diffusion of the O interstitial or interstitialcy along the (10-13) twin boundary in WC-type TaN / RPBE (remark: not checked against measurements) / segregation energy from the same defect in bulk TaN (negative if bound): -3.09 eV